DFT results

intermetallic BaCa₂LaNi [P4/mmm]
functional: MACE-MPA-0 (machine-learned potential)
compression modulus: 23 GPa

intermetallic Zr₆PtAg [Pm3̄]
functional: EAM (force field)
compression modulus: 103 GPa

As₂CZn [R3̄m]
functional: PET-MAD-S 1.6 (machine-learned potential)
compression modulus: 46 GPa

scheelite strontium tungsten oxide [I4₁/a]
functional: DFT-PBEsol
compression modulus: 72 GPa
expt.: bulk modulus 64 GPa

intermetallic FeCoPt₂Ni₄ [C222]
functional: EAM (force field)
compression modulus: 196 GPa

AlGaLu₂O₁₂W₂ [P3̄]
functional: DFT-PBEsol
compression modulus: 95 GPa

tin silicide Sn₃Si₇ [I4̄m2]
functional: DFT-PBEsol
compression modulus: 73 GPa

As₂Ga₃InSb₂ [Pmm2]
functional: DFT-PBEsol
compression modulus: 55 GPa

intermetallic TiRu₂PtAl₂ [Cmmm]
functional: DFT-PBEsol
compression modulus: 223 GPa

Pb₆STe₅ [P3̄m1]
functional: MACE-MPA-0 (machine-learned potential)
compression modulus: 39 GPa

intermetallic Ti₂FeSn₃ [Cmmm]
functional: DFT-r2SCAN
remark: not the ground state; doubtful
compression modulus: 84 GPa

intermetallic LuTiGa [P4/nmm]
functional: DFT-PBEsol
compression modulus: 87 GPa

Mg2Nb2Se7 [C2/m]
functional: DFT-PBEsol
compression modulus: 32 GPa

vanadium molybdenum nitride VMo₃N₄ [P6̄m2]
functional: PET-OMat-S (machine-learned potential)
compression modulus: 349 GPa

intermetallic MgPtSn [F4̄3m]
functional: PET-MAD-S 1.6 (machine-learned potential)
compression modulus: 87 GPa

lanthanum rhodium hydride LaRhH₆ [R3̄m]
functional: DFT-PBEsol
compression modulus: 72 GPa

intermetallic Pd₅Mn [Cmmm]
functional: DFT-PBEsol
compression modulus: 187 GPa

intermetallic HfTaNbCu [F4̄3m]
functional: SevenNet-l3i5 (machine-learned potential)
compression modulus: 134 GPa

Li2CdGeBr6 [R3]
functional: DFT-PBEsol
compression modulus: 29 GPa

intermetallic TaNbWRu [P4mm]
functional: SevenNet-0 (machine-learned potential)
compression modulus: 204 GPa

cesium potassium silver arsenide CsKAgAs [Ama2]
functional: SevenNet-0 (machine-learned potential)
compression modulus: 14 GPa

As₃La₃LuSb₃Y₂ [Cm]
functional: DFT-PBEsol
compression modulus: 68 GPa

intermetallic Ca₄Pt [P2/m]
functional: PET-OMat-S (machine-learned potential)
compression modulus: 20 GPa

magnesium zinc oxide Mg₆ZnO₇ [I4/mmm]
functional: SevenNet-0 (machine-learned potential)
compression modulus: 141 GPa